DFT results

Compound; Space group; Case; Theory; Remark; Mean density of states in a window of roughly ±0.4 eV centred on EF [states/eV per atom]
TiSnSe4; P2/m, no. 10; selenium-site arsenic (next to 1 Sn and 2 Ti), 1 in 16; r2SCAN; -; 0.229
Y-123 (YBa2Cu3O7); -; oxygen-site chlorine (site 3 of 4), 7.14% Cl; PBEsol; doubtful; 0.292
TaTi3Si4; Pmmm, no. 47; silicon-site aluminum (site 1 of 2), 1 in 16; SCAN; -; 0.525
Si4C; I-4m2; -; AM05; -; 0.104
Si5C4Ge; Cm, no. 8; neutral copper interstitial, 30-atom cell; PBEsol+D3(BJ); -; 0.081
CdI2-type PtSe2; -; selenium-site antimony, under -2% of biaxial strain in the (0001) plane, 1 in 18; PBE+D3(BJ); doubtful: the average over energy may be far from the value at the Fermi level itself, and can even change the other way; 0.264
Hf3TiC4; R-3m, no. 166; -; LDA; -; 0.161
Nb; -; -; r2SCAN; doubtful; 1.308